Calculated properties

When atomic S on the Si-terminated C49-TiSi2(021) surface (axes a < c < b, 1.2 S atoms/nm², most stable site) is calculated with rev-vdW-DF2 (remark: the real surface would probably be partly covered by its own adatoms), the height of S above the clean surface's top atoms is 0.86 Å, the distance from S to the nearest Si is 2.14 Å, the distance from S to the nearest Ti is 2.52 Å and the Bader charge of S is -1.09 e.
When S adsorbed on W(100) (most favorable site, 1.2 S atoms nm⁻²) is calculated with rev-vdW-DF2, the height of S above the clean surface's top atoms is 1.44 Å, the distance from S to the nearest W is 2.52 Å and the Bader charge of S is -0.92 e.